Simulation summary

Crystal, Symmetry, Theory, Result
Al4GaW, P6322, DFT (r2SCAN), width of the energy window where the principal components of Re ε differ in sign 0.00 eV; chroma 4; lightness index L* 81; colour coordinate a* -4; CIE b* 1; lowest of the three principal plasma energies 3.53 eV
Cd2Ba3Sb4, C2/m, r²SCAN+rVV10, width of the energy window where the principal components of Re ε differ in sign 0.08 eV; chroma 1; lightness index L* 72; colour coordinate a* -1; CIE b* 0.00; solar absorption efficiency of a flat surface 63 %
ZnAuLi, P3m1, DFT (r2SCAN), width of the energy window where the principal components of Re ε differ in sign 0.00 eV; chroma 4; lightness index L* 85; colour coordinate a* 2; CIE b* -3; lowest of the three principal plasma energies 6.89 eV
AlCu4Ca, Cmmm, DFT (r2SCAN), width of the energy window where the principal components of Re ε differ in sign 0.00 eV; chroma 15; lightness index L* 88; colour coordinate a* 0.00; CIE b* 15; lowest of the three principal plasma energies 5.59 eV
AuSb4, R-3m, DFT (r2SCAN), width of the energy window where the principal components of Re ε differ in sign 0.00 eV; chroma 0.00; lightness index L* 90; colour coordinate a* 0.00; CIE b* 0.00; lowest of the three principal plasma energies 4.20 eV
Mg2PdP, Fm-3m, DFT (r2SCAN), width of the energy window where the principal components of Re ε differ in sign 0.00 eV; chroma 3; lightness index L* 82; colour coordinate a* -3; CIE b* 1; lowest of the three principal plasma energies 6.88 eV
half-Heusler CdCuSb, -, r²SCAN+rVV10, width of the energy window where the principal components of Re ε differ in sign 0.00 eV; chroma 7; lightness index L* 83; colour coordinate a* -6; CIE b* -4; lowest of the three principal plasma energies 5.01 eV
AlCa2Si3, Fmmm, DFT (r2SCAN), width of the energy window where the principal components of Re ε differ in sign 0.00 eV; chroma 24; lightness index L* 61; colour coordinate a* 23; CIE b* -8; lowest of the three principal plasma energies 2.89 eV